First-principles data

formula	space group	system	theory	remark	isotropic ¹¹⁵In hyperfine coupling a [MHz]	axial ¹¹⁵In hyperfine coupling b (A∥ = a + 2b) [MHz]
bixbyite In2O3	Ia-3	Ir on In's site, charge +1, spin 1/2, on the In site with 6 O at a mean 2.18 Å, about Ci symmetry, nucleus: In with 6 O at 2.13 to 2.26 Å, 3.35 Å from the atom with the most spin, mean of 2 alike	DD-PBE0 on HSE06 geometries	the isotropic part lacks core polarization	-19.8	0.32